Calculated properties

Calculations on the (100) surface of Mg3Ru [I4/mmm] (thickness t = 8.2 Å) with r2SCAN meta-GGA yield an electronic density of states near the Fermi level (within about 0.2 eV) of 0.661 states/eV per atom.
Calculations on MnRu2As [Fm-3m] with HSE06 hybrid DFT yield an electronic density of states near the Fermi level (within about 0.2 eV) of 0.397 states/eV per atom, a spin polarization near the Fermi level of 85.61 % and a largest local spin magnetic moment μ_spin of 3.963 μB.